We ran BEEF-vdW on rev-vdW-DF2 geometries on an ordered monolayer of the phosphonic acid C2H7O3P (R-PO(OH)2 → RPO3H* + ½ H2, R = ethyl) on bare Cu(100) (4.51 molecules per nm², 2 per cell) (remark: this kind of calculation missed its lab check; such changes were mostly too negative) and found that its Φ<sub>coated</sub> − Φ<sub>uncoated</sub> is -1.17 eV.